First-principles data

formula  symmetry  theory  hyperbolic window width [eV]  ⟨ε_2^inter⟩ (800–2500 nm)
orthorhombic NiSc3C4  Immm  DFT (r2SCAN)  0.23  25
hexagonal Ga2CuRh3Mg3  P-62m  DFT (r2SCAN)  0.00  28
orthorhombic InNi2Ba  Pmma  DFT (r2SCAN)  0.00  30
tetragonal Al4Pd3Sr2Ge  P-4m2  DFT (r2SCAN)  0.00  37
Sr3Y3MgSe8  R-3m  r2SCAN+rVV10  0.00  0.26
tetragonal Pt2MgSc  P4/mmm  DFT (r2SCAN)  0.10  30
tetragonal AlCu4Sr2Ge3  P-4m2  DFT (r2SCAN)  0.00  26
trigonal Bi2Pd6Ca  P-3m1  DFT (r2SCAN)  0.00  28
orthorhombic In2Au3MgY3  Amm2  DFT (r2SCAN)  0.07  29
CaIn5Bi2  Pbam  r2SCAN+rVV10  0.00  84
orthorhombic BiSn  Imm2  r2SCAN+rVV10  0.00  58
LaCuSn3  Cmmm  DFT (r2SCAN)  0.00  40